DFT results

Q: What does r²SCAN+rVV10 give for YZrSe3 in C2 (remark: metallic, and in good metals electrons carry most of the heat)?
A: The Pugh's ratio B/G is 1.57, the speed of longitudinal sound waves is 4.36 km/s, the sound velocity vT (shear mode) is 2.56 km/s, the vm is 2.84 km/s, the Debye temperature (ΘD) is 287 K and the minimum lattice thermal conductivity κ_min is 0.61 W/(m·K).

Q: What does r²SCAN give for Li3TaO4 in I4/mmm?
A: The Pugh's ratio B/G is 1.12, the speed of longitudinal sound waves is 6.50 km/s, the sound velocity vT (shear mode) is 4.15 km/s, the vm is 4.56 km/s, the Debye temperature (ΘD) is 655 K and the minimum lattice thermal conductivity κ_min is 1.9 W/(m·K).